Computed values

ωB97M-V//ωB97X-D3(BJ) predicts that Ti(CH<sub>3</sub>CH(CH<sub>3</sub>)O)4 + N<sub>2</sub>H<sub>4</sub> → Ti(CH<sub>3</sub>CH(CH<sub>3</sub>)O)3(NH<sub>2</sub>NH) + CH<sub>3</sub>CH(CH<sub>3</sub>)OH (gas phase) has an Eckart κ(T) for the highest transition state at T = 100 °C of 1, an Eckart κ(T) for the highest transition state at T = 200 °C of 1, an Eckart κ(T) for the highest transition state at T = 300 °C of 1 and an Eckart κ(T) for the highest transition state at T = 400 °C of 1.

ωB97M-V//ωB97X-D3(BJ) gives the gas-phase protolysis MoHCp2I + HI → MoCp2I2 + H2 an Eckart κ(T) for the highest transition state at T = 100 °C of 1.1, an Eckart κ(T) for the highest transition state at T = 200 °C of 1.1, an Eckart κ(T) for the highest transition state at T = 300 °C of 1.1 and an Eckart κ(T) for the highest transition state at T = 400 °C of 1.

ωB97M-V//ωB97X-D3(BJ) gives the exchange reaction SnCl<sub>2</sub>(g) + GeH<sub>4</sub>(g) → SnHCl(g) + GeH<sub>3</sub>Cl(g) an Eckart κ(T) for the highest transition state at T = 100 °C of 1.1, an Eckart κ(T) for the highest transition state at T = 200 °C of 1, an Eckart κ(T) for the highest transition state at T = 300 °C of 1 and an Eckart κ(T) for the highest transition state at T = 400 °C of 1.

ωB97M-V//ωB97X-D3(BJ) predicts that the gas-phase addition RuO4 + SiCl(CH3)3 → RuO3(Si(CH3)3(O))Cl has an Eckart κ(T) for the highest transition state at T = 100 °C of 1, an Eckart κ(T) for the highest transition state at T = 200 °C of 1, an Eckart κ(T) for the highest transition state at T = 300 °C of 1 and an Eckart κ(T) for the highest transition state at T = 400 °C of 1.

ωB97M-V//ωB97X-D3(BJ) predicts that the gas-phase ligand exchange TaH3Cp2 + AlCl3 → TaH2Cp2Cl + AlHCl2 has an Eckart κ(T) for the highest transition state at T = 100 °C of 1, an Eckart κ(T) for the highest transition state at T = 200 °C of 1, an Eckart κ(T) for the highest transition state at T = 300 °C of 1 and an Eckart κ(T) for the highest transition state at T = 400 °C of 1.

ωB97M-V//ωB97X-D3(BJ) predicts that the gas-phase abstraction Rh(EtCp)(CO)2 + O → Rh(cyclo[C(CHCH3)CHCHCHCH])(CO)2 + OH has an Eckart κ(T) for the highest transition state at T = 100 °C of 1, an Eckart κ(T) for the highest transition state at T = 200 °C of 1, an Eckart κ(T) for the highest transition state at T = 300 °C of 1 and an Eckart κ(T) for the highest transition state at T = 400 °C of 1.

ωB97M-V//ωB97X-D3(BJ) gives the gas-phase ligand exchange Sb(N(CH3)2)3 + Zn(C2H5)2 → Sb(N(CH3)2)2(C2H5) + Zn(N(CH3)2)(C2H5) an Eckart κ(T) for the highest transition state at T = 100 °C of 1, an Eckart κ(T) for the highest transition state at T = 200 °C of 1, an Eckart κ(T) for the highest transition state at T = 300 °C of 1 and an Eckart κ(T) for the highest transition state at T = 400 °C of 1.

ωB97M-V//ωB97X-D3(BJ) gives the gas-phase protolysis MoO2Br2 + PH3 → MoO2(PH2)Br + HBr an Eckart κ(T) for the highest transition state at T = 100 °C of 1.3, an Eckart κ(T) for the highest transition state at T = 200 °C of 1.2, an Eckart κ(T) for the highest transition state at T = 300 °C of 1.1 and an Eckart κ(T) for the highest transition state at T = 400 °C of 1.1.